| Formula | Case | Functional | Remark | 2D density of Zr(film)···Ti(electrode) close contacts [per nm²] | Shortest distance from a film zirconium atom to an electrode titanium atom [Å] | Average contact length d$_{avg}$ from zirconium in the film to titanium in the electrode [Å] |
|---|---|---|---|---|---|---|
| TiC(110)/Pca2_1-Hf$_{0.5}$Zr$_{0.5}$O$_{2}$(001)/TiC(110) heterostructure under short-circuit boundary conditions | 8 cation planes thick, ordered alloy, rock-salt TiC strained to fit the film, single domain, polarization counted from cubic fluorite, at the interface that the polarization points toward | r2SCAN+rVV10 | not checked against measurements; an electrode reconstructed; an interface reacted; the film reconstructed here | 13.9 | 3.00 | 3.25 |